Computed values

formula & case & functional & average length of the O–Ti bonds anchoring the molecules to the surface [angstrom] & Bader charge of the largest adsorbed moiety of a molecule, averaged over the molecules [e] & μ$_{cell}$(inhibited) − μ$_{cell}$(uninhibited), positive for the positive end outward [e Å] \\
\hline
bare TiN(100) & full inhibitor layer of CF3COOH (bound by CF3COOH → C2O2F3* + ½ H2), 1.78 nm² cell, 5.6 molecules per nm² & r2SCAN+rVV10 & 2.05 & -0.69 & -2.94 \\